| Formula | Symmetry | System | Functional | Remark | Result |
|---|---|---|---|---|---|
| amorphous InGaZnO4 with 6.9 OH per nm² | - | reaction O-H* + ZnMe2 → O-ZnMe* + CH4 (first ligand exchange), 1.16 nm² cell | RPBE//r2SCAN+rVV10 | not checked against measurements; one patch of a glass that a learned potential made | adsorption energy before reaction (negative if bound) 0.26 eV; reaction energy (from the separated reactants to the separated products) -0.85 eV; reaction energy (from the separated reactants to the separated products, at the best site found) -1.09 eV; reaction energy (from the separated reactants to the adsorbed products, before desorption) -0.59 eV; desorption energy of the gaseous product -0.26 eV |
| t-HfO₂:Gd (P42/nmc) with 6.25% Gd on the cation sublattice and 1.56% charge-compensating V_O on the O sublattice | - | clamped to the polar phase's (111) plane at +1% biaxial strain, in its own lowest orientation, one quasi-random Hf30Gd2O63 cell | PBEsol | the same calculation in r2SCAN+rVV10 missed its lab check; the tetragonal cell is distorted, and is tetragonal only on average | energy relative to the polar Pca21 film 23.8 meV per formula unit |
| aminated m-HfO₂(001) (initially 3.8 μ-NH₂ nm⁻² and 3.8 μ-OH nm⁻²) at an adsorbed HF coverage of 7.6 nm⁻² | - | reaction HF(g) → HF(surface, split or whole), 1.05 nm² cell | r2SCAN+rVV10 | not checked against measurements; a rebuilt layer, which a real surface needn't reach; the starting surface has a lower form | mean reaction energy (from zero up to this coverage) -1.80 eV; mean reaction energy (from 5.7 per nm² up to this coverage) -1.45 eV |
| the reaction N2H4* → 2 NH2* on Ir(111) precovered with 2.9 CH2CHCH2 per nm² | - | 1.03 nm² cell | rev-vdW-DF2 | this method missed its lab check on clean surfaces' barriers; the layer rearranges into a higher form than its reference, and a lower one may exist; any barrier to entering the layer is left out | energy of the transition state relative to the gas-phase reactant -0.95 eV |
| a shorted capacitor of wurtzite Al0.67Sc0.33N (0001) between Ir-ended IrAl(001) electrodes | - | 8 cation planes thick, ordered alloy with zigzag chains of the rarer cation, CsCl-type IrAl strained to fit the film, abrupt single-domain model, polarized from bottom to top, with one N moved from the film's outermost layer into the electrode at the top interface, one per 83 Å², neutral cell | r2SCAN+rVV10 | not checked against measurements; the electrode is strained by up to 5.7% | distance from the emptied site to the nearest Sc (after relaxation) 2.21 Å; distance from the emptied site to the nearest Ir (after relaxation) 1.88 Å; distance from the emptied site to the nearest Al (after relaxation) 2.03 Å; distance from the moved N to the nearest Ir (after relaxation) 2.06 Å; distance from the moved N to the nearest Al (after relaxation) 1.96 Å |
| InGaZnO₄:As (R3m, 11.1% substitution on the Ga site, [As] = 1.4×10²¹ cm⁻³) | - | crystal with Ga and Zn in separate layers, periodic array of neutral dopants, at the undoped r2SCAN lattice, site symmetry m, no spin-orbit coupling | r2SCAN | not checked against measurements; another form is close in energy, and other methods may prefer it; one dopant per cell can't show mixed charge states | number of free carriers per dopant in the host's bands 0.00 |
| the reaction SiH3N(CH3)2* → N(CH3)2* + SiH3* on Mo/Si-terminated tetragonal MoSi2(110) | - | - | RPBE//rev-vdW-DF2 | not checked against measurements | reaction energy (each species adsorbed separately) 0.09 eV |
| amorphous-phase As₂Se₃ | - | reaction Se-Se + HF → Se-F + H-Se of one molecule with one Se-Se bond, at one 2.33 Å bond picked as typical, with the attacked Se bonded to 1 Se and 1 As, and the leaving Se to 1 Se and 1 As at an angle of 103° to the bond, at the transition state | r2SCAN+rVV10 | a learned potential made the glass; the highest of 2 saddles | Bader charge of the attacked Se 0.07 e; Bader charge of the leaving Se -0.08 e; Bader charge of the molecule's F -0.69 e; Bader charge of the transferred H -0.01 e |
| rock salt magnesium oxide | - | N–N defect pair (N_O–N_O), charge -1, spin 1/2, about D2h symmetry, nucleus: Mg with 5 O at 2.11 to 2.13 Å and 1 N at 2.12 Å, 2.12 Å from the atom with the most spin, mean of 4 alike | PBEsol on HSE06 geometries | - | quadrupole coupling eQVzz/h of ²⁵Mg -3.83 MHz; net spin on the atom (in its Voronoi cell) 0.015 electrons |
| rhombohedral molybdenum disulphide | - | Gd-on-Mo substitution (Gd_Mo) | DD-RSH-CAM | - | distance from the Gd atom to its nearest neighbour, S (charge -1) 2.62 Å; displacement of the Gd atom from the lattice site (charge -1) 0.01 Å; distance from the Gd atom to its nearest neighbour, S (charge -2) 2.62 Å; displacement of the Gd atom from the lattice site (charge -2) 0.01 Å; distance from the Gd atom to its nearest neighbour, S (charge -3) 2.62 Å; displacement of the Gd atom from the lattice site (charge -3) 0.02 Å |
| cobalt | P6₃/mmc | freestanding 0.79 nm thick membrane with (0001) surface orientation, made, 4 atomic layers, with 9.6 H atoms/nm² adsorbed in an ordered layer on the top face, 300 K, current along [1-100] | r2SCAN on rescaled PBEsol geometries | not checked against measurements; for the clean film: a lower magnetic state may have been missed | ratio to the clean film's ballistic conductance (along the same crystal direction) 0.887 |
| gallium antimonide-I | - | Ti-on-Ga substitution (Ti_Ga), in its lowest form at each charge | HSE06 | not checked against measurements | relaxation volume (charge 0) 8.0 Å³; slope of the formation energy with tensile biaxial strain in the (001) plane (charge 0, minimum over orientations) -40 meV/%; slope of the formation energy with tensile biaxial strain in the (001) plane (charge 0, maximum over orientations) -13 meV/%; slope of the formation energy with tensile strain under uniaxial stress along [110] (charge 0, minimum over orientations) -19 meV/%; slope of the formation energy with tensile strain under uniaxial stress along [110] (charge 0, maximum over orientations) -6 meV/% |